First-principles data

Task: estimate the DFT (PBEsol) result for Ni$_5$CoGe$_3$ in Amm2, #38.
Answer: magnetic moment per atom 0.05 μB per atom

Q: What does r²SCAN+rVV10 give for MnCa$_2$O$_3$ in Immm, #71 (uniaxially strained by +3.6% along [010])?
A: The magnetic moment per atom is 0.00 μB per atom.

Q: What does BEEF-vdW give for Ti$_2$FeSi$_2$ in P4/mbm, #127 ((100) biaxial strain, ε$_∥$ = +1.5%, ε$_⊥$ = 0)?
A: The magnetic moment per atom is 0.19 μB per atom.

Q: What does vdW-DF-cx give for RuZn in Pm-3m (remark: doubtful)?
A: The magnetic moment per atom is 0.29 μB per atom.